Computed values

Compound & Symmetry & Case & Functional & Remark & Axial hyperfine parameter b of ⁹¹Zr (defined by A∥ = a + 2b) [MHz] \\
\hline
baddeleyite (zirconia) & - & chlorine–lanthanum complex (Cl_O–La_Zr), charge -1, spin 1/2, on the O site with 3 Zr at a mean 2.09 Å, about C1 symmetry, nucleus: Zr with 7 O at 2.06 to 2.30 Å, 3.09 Å from the atom with the most spin & r2SCAN on HSE06 geometries & hardly checked against measurements for such a metal; the orbital term is left out, and may be large; the isotropic part lacks core polarization; in a test radical the isotropic part was over 25% off the all-electron value & -6.73 \\
ordered Hf0.5Zr0.5O2 & Pc & nitrogen–strontium complex (N_O–Sr_Hf), polar orthorhombic phase, Hf and Zr in alternate (001) planes, charge +2, spin 1/2, on the O site with 2 Hf and 1 Zr at a mean 2.11 Å, about C1 symmetry, nucleus: Zr with 7 O at 2.05 to 2.44 Å, 3.3 Å from the atom with the most spin & r2SCAN on HSE06 geometries & the isotropic part lacks core polarization; in a test radical the isotropic part was over 25% off the all-electron value & -2.15 \\
aluminum nitride (AlN) & - & hafnium–zirconium complex (Hf_Al–Zr_Al), charge 0, spin 1, about Cs symmetry, nucleus: Zr with 5 N at 2.09 to 2.79 Å, part of the defect and with the most spin & HSE06 & hardly checked against measurements for such a metal; the ground state is unsure; the orbital term is left out, and may be large; the isotropic part lacks core polarization & -7.91 \\
monoclinic hafnium oxide & - & yttrium–zirconium complex (Y_Hf–Zr_Hf), charge 0, spin 1/2, about C1 symmetry, nucleus: Zr with 7 O at 1.99 to 2.26 Å, part of the defect, 3.72 Å from the atom with the most spin & DD-PBE0 on HSE06 geometries & the isotropic part lacks core polarization & -0.13 \\